Simulation summary

1. monoclinic CaMn2Bi2 (P21/m), (100)-oriented surface, outermost layer Ca, subsurface 2 Bi, from the bulk band edges: r2SCAN E_vac − E_VBM 1.9 eV